Simulation summary

| Crystal | Functional | Shortest bond from adsorbate Ta to surface N [Å] | Shortest bond from adsorbate Ta to surface Ta [Å] | Shortest bond from adsorbate Cl to surface Ta [Å] | Longest Ta-Cl bond length within the adsorbate [Å] |
|---|---|---|---|---|---|
| TaCl3 adsorbate on an ε-TaN(10-11) slab with N termination | rev-vdW-DF2 | 2.01 | 2.67 | 2.55 | 2.49 |